DFT (r2SCAN) run on IrSi (Pnma, no. 62), Pt_Ir defect finished: Bader charge on Pt = -1.18 e, Pt site moment, m(Pt) = 0 Bohr magnetons, defect relaxation volume = 1.4 Å³, closest Pt-Si contact = 2.42 Å, closest Pt-Ir contact = 2.79 Å